{"formula": "InGaZnO4 in a low-density amorphous state at 4.75 g/cm³", "case": "O atom (bonded to 2 Ga and 1 Zn; 3.52 Å from the defect) at an O vacancy (charge +2; the missing O was bonded to 1 In, 1 Ga and 1 Zn; nearest metals Zn at 1.9 Å, In at 2.2 Å, Ga at 2.5 Å, Ga at 3.2 Å and Ga at 3.3 Å)", "xc": "HSE06 on r²SCAN geometries", "remark": "such values missed their lab check; a learned potential made the glass", "quadrupole coupling C_Q of ¹⁷O [MHz]": -5.22}